Calculated properties

| Formula | Case | Theory | Remark | Result |
|---|---|---|---|---|
| non-crystalline InGaZnO4 | In atom (bonded to 5 O; 3.38 Å from the defect) at an O vacancy (charge +2; the missing O was bonded to 1 Ga and 2 Zn; nearest metals Zn at 1.9 Å, Ga at 2.1 Å, Zn at 2.6 Å, Zn at 2.8 Å and Zn at 3.3 Å) | r2SCAN | such values missed their lab check, which had only other elements; a learned potential made the glass | quadrupole coupling C_Q of ¹¹⁵In -174 MHz; field-gradient asymmetry η 0.32 |
| interstitial F at the coincidence interface of RuAl(110) with Si-terminated 3C-SiC(111) | minimum-energy interstitial site, 1 solute atom/1.64 nm², supercell matching 13:20 surface cells, rotation θ = 16.1°, ε(SiC) = 0.8%, -1.3% | r2SCAN | not checked against measurements; an idealized interface, with no sites tried inside the SiC; the host has moments that may be an artifact | segregation energy from an interstitial site in bulk RuAl (negative if bound) -3.12 eV |
| initially bare GaAs(110), after adsorbing 3.0 Cl per nm² | 1.35 nm² cell | r2SCAN+rVV10 | a rebuilt layer, which a real surface needn't reach; this method missed its lab check on level shifts | shift of the vacuum level from the unmodified surface (against the potential deep in the slab) 0.62 eV |
| gas-phase dissociative ionization e⁻ + FeCpCl → FeCl⁺ + Cp + 2 e⁻ | - | PBE0-D3(BJ)//ωB97X-D3(BJ) | not checked against measurements | thermochemical threshold energy at 0 K 11.69 eV |
| wurtzite AlN with 8.33% Zn and 8.33% Hf on the cation sublattice | film orientation (0001), +3% biaxial strain, single quasi-random Al40Zn4Hf4N48 supercell, mono-domain | LDA | the same calculation in r2SCAN+rVV10 missed its lab check | piezoelectric constant d33,f of a clamped film (along its normal) 12.64 pm/V |
| OH-covered wurtzite CoO(0001) (5.7 bridging OH/nm²) as a model for the native oxide on Co | MoCl5 adsorbed on a full inhibitor layer of acetic acid (bound by AcOH + OH* → C2H3O2* + H2O; 5.7 per nm²), less one molecule per cell,, 1.40 nm² surface unit cell | transition-state theory on HSE06-D3(BJ)//r2SCAN+rVV10 | not checked against measurements; it binds more strongly between the inhibitors; with estimated vibrations | Arrhenius activation energy of molecular desorption (400 °C) 0.65 eV; log10 of the rate constant of molecular desorption in s⁻¹ (250 °C) 10.8; log10 of the rate constant of molecular desorption in s⁻¹ (400 °C) 12.2; log10 of the rate constant of molecular desorption in s⁻¹ (550 °C) 13.1 |
| pristine Pt(111) | one impact of a neutral 14.3 eV Xe atom, projectile launched 45° from the normal, aimed to miss one top-layer platinum atom by 0.97 Å and another by 1.34 Å, 0 K substrate, taken when the projectile feels the strongest force | PBEsol on r2SCAN geometries | not checked against measurements; one trajectory, not a mean | potential energy (relative to the slab at rest and the projectile far away) 5.65 eV |
| Mn single atom on a free-standing 1H-MoTe2 monolayer with a single O-for-Te substitution in the top Te layer | at the saddle point for penetration through the sheet | r2SCAN+rVV10 | - | height above the sheet's mid-plane -1.95 Å; Bader charge of Mn 0.64 e; Hirshfeld moment of Mn 3.72 μB; net spin moment 3 μB; shortest Mn-Mo distance 2.44 Å; shortest Mn-Te distance 2.45 Å |
| the aqueous cleavage of the Si-O bond of SiF-O at a corner of the cage Si4O6, whose other corners bear H (a cluster model of SiO2) by water | 3 further explicit waters, in pure water, associative path | ωB97M-V/SMD//B3LYP-D4 | this method missed its lab check; in ωB97M-V/SMD it lies below a neighboring minimum, so is no barrier from that side | Gibbs energy of the third transition state relative to the separated reactants (Si-O breaks and H transfer, 25 °C) 16.9 kJ/mol |
| dissociation of adsorbed MoN(CO) into adsorbed Mo(CO) and N on Mo/N-terminated β-Mo2N(001) | - | optB88-vdW//rev-vdW-DF2 | the same calculation in rev-vdW-DF2 missed its lab check; the saddle has no imaginary mode on a rigid slab | activation barrier from the adsorbed reactant 0.71 eV |
| amorphous In-Ga-Zn oxide (In:Ga:Zn = 3:1:1) | O atom (bonded to 3 In and 1 Ga; 2.98 Å from the defect) at an O vacancy holding two H (charge 0; as two H on metals; the missing O was bonded to 2 In and 2 Zn; nearest metals Zn at 1.9 Å, In at 2.2 Å, Zn at 2.5 Å, In at 2.5 Å and Zn at 3.0 Å) | r2SCAN | such values missed their lab check; a learned potential made the glass | quadrupole coupling C_Q of ¹⁷O -1.52 MHz; field-gradient asymmetry η 0.64 |
| gaseous Co(CO)2 | name: dicarbonylcobalt | PBE0-D3(BJ)//ωB97X-D3(BJ) | not checked against measurements; the double hybrid and the other functionals disagree; a ground state's spin is unsure | adiabatic electron affinity 0.88 eV; anion vertical detachment energy 1.00 eV |